Calculated properties

When the reaction MoCl5 → MoCl4* + Cl* at a full inhibitor layer of aniline (bound by aniline → C6H6N* + ½ H2; 2.4 per nm²), less one molecule per cell, on pristine Ta(110) (1.23 nm² supercell) is calculated with r²SCAN+rVV10 (remark: not checked against measurements), the transition-state energy relative to the separated reactants is -7.28 eV, the activation barrier relative to the adsorbed state is 0.32 eV and the final-state energy with products adsorbed, relative to reactants at infinite separation is -7.46 eV. When the reaction Ge-H* + MoOCl4 → Ge-Cl* + MoHOCl3 on germanium (100) surface, 2×1 dimer reconstruction, with one hydrogen atom on each dimer atom (1.28 nm² supercell) is calculated with r²SCAN+rVV10 (remark: this method missed its lab check on barriers), the transition-state energy relative to the separated reactants is -0.09 eV. When the initial uptake of tricarbonyl(trimethylenemethane)ruthenium with no inhibitor on Si0.5Ge0.5(100)-(2×1) with one H on each dimer atom versus amorphous SiO2 with 4.1 OH per nm² (precursor supplied at 10 Pa) is calculated with transition-state theory on optB88-vdW//r²SCAN+rVV10 (no better than guessing on published processes) (remark: r2SCAN+rVV10 missed its lab check on sticking probabilities; first steps on ideal surfaces, not a film's selectivity; one patch of a glass that a learned potential made; the reference surface relaxed to a lower form; the slab has a lower form; this approach missed its lab check on selectivity; uptake on H-terminated SiGe is rough), the log10 of the uptake rate on H-terminated SiGe over that on SiO2 at 150 °C is -9.7. We ran transition-state theory on ωB97M-V//r²SCAN+rVV10 on the reaction RuCp2 → Ru(C5H5)* + C5H5* (RuCp2 = bis(cyclopentadienyl)ruthenium) on clean amorphous HfO2 (1.19 nm² slab cell, gas phase at 10 Pa) (remark: r2SCAN+rVV10 missed its lab check on sticking probabilities; an approximate top, which may be no true saddle; one patch of a glass that a learned potential made; the product can fall back, so it assumes a further step that takes 1 s) and found that its log10 of the site-normalised net rate (s⁻¹) at 150 °C, parallel reactions not considered is -8.5, its log10 of the site-normalised net rate (s⁻¹) at 250 °C, parallel reactions not considered is -6.1, its log10 of the site-normalised net rate (s⁻¹) at 350 °C, parallel reactions not considered is -6.7 and its log10 of the site-normalised net rate (s⁻¹) at 450 °C, parallel reactions not considered is -7.5. We ran transition-state theory on rev-vdW-DF2//r²SCAN+rVV10 on (1-ethyl-1,4-cyclohexadiene)(ethylbenzene)ruthenium adsorbed on a full inhibitor layer of acetic acid (bound by AcOH → C2H3O2* + ½ H2; 6.7 per nm²), less one molecule per cell, on pristine Cu(111) (1.48 nm² slab cell, gas phase at 10 Pa) (remark: not checked against measurements; with estimated vibrations) and found that its log10 of the equilibrium fractional coverage by the intact molecule at 250 °C, ignoring reactions is -10.5. When the reaction N-H* + Mn(iPr-amd)2 → N-Mn(iPr-amd)* + HiPr-amd (Mn(iPr-amd)2 = bis(N,N'-diisopropylacetamidinato)manganese) on a-Si3N4 surface bearing 4.3 NH2 groups and 4.3 NH groups per nm² (2.33 nm² supercell) is calculated with r²SCAN+rVV10 (remark: not checked against measurements; its edge-sharing tetrahedra may be unusually reactive; one patch of a glass that a learned potential made; the slab has a lower form), the final-state energy with products adsorbed, relative to reactants at infinite separation is -1.33 eV, the reaction energy from the separated reactants to the separated products is -0.03 eV, the ΔE, separated reactants → separated products, annealed surface is -0.14 eV and the desorption energy of the gaseous by-product is 1.30 eV. We ran transition-state theory on r²SCAN+rVV10 on the reaction [C6H6N]H* + Ru(EtCp)2 → [C6H6N]Ru(EtCp)* + EtCpH (Ru(EtCp)2 = bis(ethylcyclopentadienyl)ruthenium) at a full inhibitor layer of aniline (bound by aniline → C6H6N* + ½ H2; 4.0 per nm²), less one molecule per cell, on Ru(0001)-(2×2)-O (0.25 ML, hcp sites) (1.76 nm² slab cell, gas phase at 10 Pa) (remark: not checked against measurements; with estimated vibrations) and found that its log10 of the site-normalised net rate (s⁻¹) at 150 °C, parallel reactions not considered is -18.9, its log10 of the site-normalised net rate (s⁻¹) at 250 °C, parallel reactions not considered is -15.4 and its log10 of the site-normalised net rate (s⁻¹) at 350 °C, parallel reactions not considered is -13.0. We ran transition-state theory on optB88-vdW//r²SCAN+rVV10 on the reaction [C6H5O3P]H* + Hf(NMe2)4 → [C6H5O3P]Hf(NMe2)3* + HNMe2 (Hf(NMe2)4 = tetrakis(dimethylamido)hafnium) at a full inhibitor layer of phenylphosphonic acid (bound by PhPO3H2 → PC6H6O3* + ½ H2; 2.0 per nm²) on bare W(110) (1.48 nm² cell, gas at 10 Pa) (remark: not checked against measurements; an upper limit; with estimated vibrations) and found that its log10 of the reaction probability per surface collision at 250 °C is 0.0. When dicarbonyl(cyclopentadienyl)cobalt adsorbed on a full inhibitor layer of acetic acid (bound by AcOH + OH* → C2H3O2* + H2O; 3.4 per nm²), less one molecule per cell, on a-SiO2 with a surface OH coverage of 4.1 per nm² (1.45 nm² supercell) is calculated with r²SCAN+rVV10 (remark: not checked against measurements; one patch of a glass that a learned potential made; the slab has a lower form), the E_ads of the molecule (negative = bound) is -0.69 eV. When the reaction O-H* + HfCl4 → O-HfCl3* + HCl at a full inhibitor layer of aniline (bound by aniline + OH* → C6H6N* + H2O; 4.9 per nm²), less one molecule per cell, on hydroxylated wurtzite ZnO(0001) (5.6 bridging OH/nm²) (1.44 nm² slab cell, gas phase at 10 Pa) is calculated with transition-state theory on HSE06-D3(BJ)//r²SCAN+rVV10 (remark: not checked against measurements; from a constrained structure, not a true saddle; other bonds change too; the polar slab has an unscreened field; the reference layer relaxed to a lower form; the true top may be higher; with estimated vibrations), the log10 of the site-normalised net rate (s⁻¹) at 150 °C, parallel reactions not considered is -9.8, the log10 of the site-normalised net rate (s⁻¹) at 250 °C, parallel reactions not considered is -8.2 and the log10 of the site-normalised net rate (s⁻¹) at 350 °C, parallel reactions not considered is -7.0. We ran transition-state theory on optB88-vdW//r²SCAN+rVV10 on H2 adsorbed on NH2/NH3-terminated AlN(0001) (75%/25% of top-layer Al sites) after N-H* + MoOF4 → N-MoOF3* + HF (1.00 nm² slab cell, gas phase at 10 Pa) (remark: not checked against measurements; the polar slab has an unscreened field; the precursor's own reaction is doubtful; the reference surface relaxed to a lower form) and found that its log10 of the equilibrium fractional coverage by the intact molecule at 250 °C, ignoring reactions is -7.9. When MoCl5 adsorbed on a full inhibitor layer of octylphosphonic acid (bound by OctPO3H2 → PC8H18O3* + ½ H2; 5.0 per nm²) on pristine (100) surface of TiN (1.78 nm² supercell) is calculated with r²SCAN+rVV10 (remark: not checked against measurements; the adsorbed precursor is ionized, so this holds only at about one per cell), the E_ads of the molecule (negative = bound) is -1.25 eV. We ran transition-state theory on optB88-vdW//r²SCAN+rVV10 on the reaction Ru(EtCp)2 → Ru(EtCp)* + EtCp* (Ru(EtCp)2 = bis(ethylcyclopentadienyl)ruthenium) at a full inhibitor layer of (dimethylamino)trimethylsilane (bound by SiMe3(NMe2) → SiC5H14N* + ½ H2; 1.9 per nm²) on bare Ir(111) (1.59 nm² cell, gas at 10 Pa) (remark: not checked against measurements; a higher saddle may lie on the way; from a constrained structure, not a true saddle; the inhibitors move aside, over an unknown barrier; the product can fall back, so it assumes a further step that takes 1 s; the top may be a constrained point on the way into the layer; with estimated vibrations) and found that its log10 of the site-normalised net rate (s⁻¹) at 150 °C, parallel reactions not considered is -33.8, its log10 of the site-normalised net rate (s⁻¹) at 250 °C, parallel reactions not considered is -30.1 and its log10 of the site-normalised net rate (s⁻¹) at 350 °C, parallel reactions not considered is -27.6. When the reaction Mo(C6H6)(C6H5)* + H2 → Mo(C6H5)(H2)* + C6H6 (with the co-reactant's H-H bond parted) on Cu2O(100) with 5.6 bridging OH per nm² (a model of copper's native oxide), carrying the product of Mo(C6H6)2 → C12H11Mo* + H* (by C-H scission) (1.43 nm² slab cell, gas phase at 10 Pa) is calculated with transition-state theory on optB88-vdW//r²SCAN+rVV10 (remark: not checked against measurements; a higher saddle may lie on the way; a lower path may exist; an approximate top, which may be no true saddle; an unconfirmed saddle; the precursor's own reaction is doubtful; with estimated vibrations), the log10 of the site-normalised net rate (s⁻¹) at 150 °C, parallel reactions not considered is -12.2, the log10 of the site-normalised net rate (s⁻¹) at 250 °C, parallel reactions not considered is -9.2, the log10 of the site-normalised net rate (s⁻¹) at 350 °C, parallel reactions not considered is -7.0 and the log10 of the site-normalised net rate (s⁻¹) at 450 °C, parallel reactions not considered is -5.5. When the reaction C7H15F3NSi* → CH2* + C6H13F3NSi* at a full inhibitor layer of (dimethylamino)dimethyl(3,3,3-trifluoropropyl)silane (bound by SiMe2(C2H4CF3)(NMe2) → SiC7H15NF3* + ½ H2; 2.0 per nm²) on pristine Mo(110) (1.54 nm² supercell) is calculated with RPBE//r²SCAN+rVV10 (remark: r2SCAN+rVV10 missed its lab check on layers' densities and losses; the products may lie far above their lowest places; the reference surface relaxed to a lower form), the ΔE_rxn (adsorbed products) is 0.23 eV. We ran r²SCAN+rVV10 on the reaction MoCl5 → MoCl4* + Cl* at a full inhibitor layer of butylphosphonic acid (bound by BuPO3H2 → PC4H10O3* + ½ H2; 4.8 per nm²), less one molecule per cell, on pristine Pt(111) (1.67 nm² supercell) (remark: the reference layer relaxed to a lower form) and found that its TS bond length of the reacting Mo–Cl pair is 2.68 angstrom and its TS bond length of the reacting Cl–Pt pair is 2.63 angstrom. We ran transition-state theory on rev-vdW-DF2//r²SCAN+rVV10 on H2 adsorbed on amorphous TiO2 with 4.1 OH per nm² after the reaction O-H* + Ru(EtCp)(NC4H4) → O-Ru(EtCp)* + pyrrole (1.46 nm² slab cell, gas phase at 10 Pa) (remark: not checked against measurements; one patch of a glass that a learned potential made) and found that its log10 of the equilibrium fractional coverage by the intact molecule at 250 °C, ignoring reactions is -9.3. When the reaction O-H* + Mo(NtBu)2(NMe2)2 → O-Mo(NtBu)(NHtBu)(NMe2)2* (Mo(NtBu)2(NMe2)2 = bis(tert-butylimido)bis(dimethylamido)molybdenum) on OH-covered wurtzite CoO(0001) (5.7 bridging OH/nm²) as a model for the native oxide on Co (1.40 nm² slab cell, gas phase at 10 Pa) is calculated with transition-state theory on optB88-vdW//r²SCAN+rVV10 (remark: r2SCAN+rVV10 missed its lab check on sticking probabilities; the product can fall back, so it assumes a further step that takes 1 s; this method nearly closes the oxide's gap; with estimated vibrations), the log10 of the site-normalised net rate (s⁻¹) at 150 °C, parallel reactions not considered is 4.1, the log10 of the site-normalised net rate (s⁻¹) at 250 °C, parallel reactions not considered is 1.4, the log10 of the site-normalised net rate (s⁻¹) at 350 °C, parallel reactions not considered is -2.0 and the log10 of the site-normalised net rate (s⁻¹) at 450 °C, parallel reactions not considered is -4.4. We ran transition-state theory on optB88-vdW//r²SCAN+rVV10 on the reaction Si-[C3H9Si]* + Hf(NMe2)4 → Si-Hf(NMe2)3* + [C3H9Si]NMe2* (Hf(NMe2)4 = tetrakis(dimethylamido)hafnium) at a full inhibitor layer of (dimethylamino)trimethylsilane (bound by SiMe3(NMe2) → SiC3H9* + C2H6N*; 1.3 per nm²) on bare C54-TiSi2(001) (1.57 nm² cell, gas at 10 Pa) (remark: not checked against measurements; the slab has a lower form; with estimated vibrations) and found that its log10 of the site-normalised net rate (s⁻¹) at 150 °C, parallel reactions not considered is -18.8, its log10 of the site-normalised net rate (s⁻¹) at 250 °C, parallel reactions not considered is -16.6 and its log10 of the site-normalised net rate (s⁻¹) at 350 °C, parallel reactions not considered is -15.1. We ran transition-state theory on optB88-vdW//r²SCAN+rVV10 on tris(acetylacetonato)ruthenium adsorbed on hydroxylated (-111) surface of monoclinic ZrO2, with 4.5 bridging OH groups per nm² (1.33 nm² slab cell, gas phase at 10 Pa) (remark: not checked against measurements; a lower, reacted state exists) and found that its log10 of the equilibrium fractional coverage by the intact molecule at 250 °C, ignoring reactions is -3.3. When the reaction HfCl4 → HfCl3* + Cl* at a full inhibitor layer of ethanol (bound by EtOH → C2H5O* + ½ H2; 5.4 per nm²), less one molecule per cell, on pristine Co(0001) (1.47 nm² slab cell, gas phase at 10 Pa) is calculated with transition-state theory on optB88-vdW//r²SCAN+rVV10 (remark: not checked against measurements; from a constrained structure, not a true saddle; the inhibitors move aside, over an unknown barrier; the reference layer relaxed to a lower form; the top may be a constrained point on the way into the layer; with estimated vibrations), the log10 of the site-normalised net rate (s⁻¹) at 150 °C, parallel reactions not considered is -1.4, the log10 of the site-normalised net rate (s⁻¹) at 250 °C, parallel reactions not considered is -1.2 and the log10 of the site-normalised net rate (s⁻¹) at 350 °C, parallel reactions not considered is -1.4. When the reaction Mo(MeCp)(CO)(NO)* + H2 → MoH(MeCp)(CO)(NO)* + H* (with that H on an atom that held the fragment, with further changes of bonds) on amorphous MoO3 with 4.1 OH per nm² (a model of molybdenum's native oxide), carrying the product of Mo(MeCp)(CO)2(NO) → Mo(MeCp)(CO)(NO)* + CO (1.46 nm² cell) is calculated with HSE06-D3(BJ)//r²SCAN+rVV10 (remark: not checked against measurements; its electronic state is in doubt; one patch of a glass that a learned potential made; other bonds change too; the precursor's own reaction is doubtful), the final-state energy with products adsorbed, relative to reactants at infinite separation is -0.87 eV. When the reaction C6H11O* + H2 → C6H12O + H* at a full inhibitor layer of 3-hexyne (bound by hexyne + H* → C6H11*; 2.7 per nm²) on W native oxide, modeled as a-WO3 with 4.1 OH/nm² (1.46 nm² slab cell, gas phase at 10 Pa) is calculated with transition-state theory on r²SCAN+rVV10 (remark: this method missed its lab check on layers' densities and losses; one patch of a glass that a learned potential made; the loss may only thin the layer), the log10 of the site-normalised net rate (s⁻¹) at 150 °C, parallel reactions not considered is -24.9, the log10 of the site-normalised net rate (s⁻¹) at 250 °C, parallel reactions not considered is -19.6, the log10 of the site-normalised net rate (s⁻¹) at 350 °C, parallel reactions not considered is -16.0 and the log10 of the site-normalised net rate (s⁻¹) at 450 °C, parallel reactions not considered is -13.5. When the reaction O-H* + AlMe3 → O-AlMe2* + CH4 (AlMe3 = trimethylaluminium) on native-oxide model for ruthenium consisting of a disordered RuO2 layer on Ru(0001) with 3.8 OH per square nanometre (1.57 nm² supercell) is calculated with r²SCAN+rVV10 (remark: this method missed its lab check on barriers; a higher saddle may lie on the way; one patch of a glass that a learned potential made; the reference surface relaxed to a lower form), the transition-state energy relative to the separated reactants is -1.49 eV.